First-principles data

## rock-salt tin arsenide (space group Fm-3m)
optB86b-vdW results
density of states within about 0.2 eV of the Fermi level: 0.345 states/eV per atom
mean Fermi velocity: 13.96 10⁵ m/s

## Pt2GeSi (space group Pmn21), -0.75% uniaxial strain along [010]
PBE results
density of states within about 0.2 eV of the Fermi level: 0.228 states/eV per atom

## monoclinic Au₃CuSi₄ (space group P2/m)
LDA results
density of states within about 0.2 eV of the Fermi level: 0.347 states/eV per atom

## In3GaN3Sb (space group Pm)
r²SCAN+rVV10 results
density of states within about 0.2 eV of the Fermi level: 0.189 states/eV per atom

## TaWNi6 (space group P-6m2), -2.4% biaxial strain in the (0001) plane, other dimensions held
LAK results
density of states within about 0.2 eV of the Fermi level: 0.444 states/eV per atom

## rock-salt HfN (space group Fm-3m)
PBEsol results
density of states within about 0.2 eV of the Fermi level: 0.298 states/eV per atom
mean Fermi velocity: 11.00 10⁵ m/s

## orthorhombic Cr₃AlB₄ (space group Pmmm), under uniaxial strain of +1.5% in the [010] direction
r2SCAN results
density of states within about 0.2 eV of the Fermi level: 0.416 states/eV per atom

## CaGe2 (space group P6/mmm)
LDA results
density of states within about 0.2 eV of the Fermi level: 0.386 states/eV per atom
mean Fermi velocity: 7.938 10⁵ m/s

## hexagonal Mg₂AsTe₂ (space group P6₃/mmc), P = 3 GPa
PBE results
density of states within about 0.2 eV of the Fermi level: 0.620 states/eV per atom

## monoclinic Ti₂PtNiSi₄ (space group Pm), +0.5% biaxial strain parallel to (010)
PW91 results
density of states within about 0.2 eV of the Fermi level: 0.605 states/eV per atom

## cubic RuRhAl₂ (space group Fm-3m)
r2SCAN results
density of states within about 0.2 eV of the Fermi level: 0.254 states/eV per atom
mean Fermi velocity: 8.907 10⁵ m/s
shear modulus (Hill average): 132.0 GPa
Young's modulus (Hill average): 330.0 GPa
elastic constant C11: 402.8 GPa
elastic constant C12: 128.4 GPa

## tetragonal CdSnSeTe (space group P4/mmm)
PBEsol results
density of states within about 0.2 eV of the Fermi level: 0.234 states/eV per atom
mean Fermi velocity: 6.393 10⁵ m/s

## orthorhombic Ti₂CN (space group Pmmn), +1.6% [010] uniaxial strain, lateral dimensions fixed
PBEsol results
density of states within about 0.2 eV of the Fermi level: 0.295 states/eV per atom
energy relative to the unstrained cell: 4.259 meV/atom
uniaxial stress, positive in tension: 8.893 GPa

## tetragonal Fe₆CoPt (space group P4/mmm)
PBE results
density of states within about 0.2 eV of the Fermi level: 0.603 states/eV per atom
spin polarisation near the Fermi level: -44.75 %
largest spin moment on one atom: 2.754 μB

## monoclinic Sn₄Ge₃C (space group Pm)
PBE results
density of states within about 0.2 eV of the Fermi level: 0.220 states/eV per atom

## trigonal CoNi₂Si₆ (space group P-3m1)
LDA results
density of states within about 0.2 eV of the Fermi level: 0.180 states/eV per atom

## tetragonal Mg₂ScPO₂ (space group I4/mmm), P = 8 GPa
PBE results
density of states within about 0.2 eV of the Fermi level: 0.018 states/eV per atom

## cubic Ga₄C (space group P-43m), P = 8 GPa
RPBE results
density of states within about 0.2 eV of the Fermi level: 0.301 states/eV per atom

## orthorhombic Hf₅Nb (space group Pmm2)
PBE results
density of states within about 0.2 eV of the Fermi level: 0.879 states/eV per atom

## cubic perovskite SrFeO3 (space group Pm-3m)
PBEsol results
density of states within about 0.2 eV of the Fermi level: 0.225 states/eV per atom
spin polarisation near the Fermi level: -29.44 %
largest spin moment on one atom: 2.780 μB
observed: ordered moment 2.7 μB (perovskite, for Fe, 77 K, helical spin structure)

## tetragonal HfZrAs₃Se (space group P4mm), +3% biaxial strain parallel to (110)
r2SCAN results
density of states within about 0.2 eV of the Fermi level: 0.176 states/eV per atom

## CaCu5-type NdPt₅, +2% [0001] uniaxial strain, lateral dimensions fixed
PBE results
density of states within about 0.2 eV of the Fermi level: 1.772 states/eV per atom
spin polarisation near the Fermi level: 58.38 %
largest spin moment on one atom: 3.041 μB
energy relative to the unstrained cell: 7.262 meV/atom
uniaxial stress, positive in tension: 6.279 GPa

## orthorhombic RhNiCu (space group Fmm2)
PBE results
density of states within about 0.2 eV of the Fermi level: 1.352 states/eV per atom
mean Fermi velocity: 2.734 10⁵ m/s
spin polarisation near the Fermi level: -39.59 %
largest spin moment on one atom: 0.647 μB

## tetragonal LaNi₂SnSi (space group I4mm)
r2SCAN results
density of states within about 0.2 eV of the Fermi level: 0.719 states/eV per atom